DFT results

ωB97X-D3(BJ) predicts that gaseous ZnEt(NiPr2)⁻ (doublet, anion of: (diisopropylamido)(ethyl)zinc) (remark: the ion is at best metastable) has a zinc–carbon distance (centre to ligand) of 2.038 Å, a distance between Zn and N of 1.948 Å and a C-Zn-N bond angle of 127 °.
ωB97M-V/C-PCM//B3LYP-D4 with no outer waters gives the ligand-exchange equilibrium [TiO(HPO4)(H2O)4] + H3PO4 ⇌ [TiO(H2PO4)2(H2O)3] + H2O in water (ligand, in any protonation state: phosphate) (remark: not checked against measurements, and ωB97M-V/SMD's mean absolute error on binding constants is 8.1 log units) a log K value for the reaction at 25 °C of 12.3.
rev-vdW-DF2//r2SCAN+rVV10 predicts that the reaction C6H6 → C6H5* + H* (by C-H scission, on the surface's metal atoms) on bare TiN(100) (1.16 nm² cell) (remark: r2SCAN+rVV10 missed its lab check on barriers; its electronic state is in doubt) has an activation barrier from the adsorbed state of 1.91 eV and an E_TS relative to the separated reactants of 1.27 eV.
HSE06 predicts that a missing Zr atom in ordered Hf0.5Zr0.5O2 (Pc) (net spin moment: 1 μB for charge -3, 0 μB for charge -4, metastable defect configuration for charge -4) (remark: one charge is never the lowest (negative U)) has a generalised configuration coordinate offset ΔQ between the -3 and -4 charge states of 3.35 amu^½ Å and a largest atomic displacement between the -3 and -4 charge states of 0.27 Å.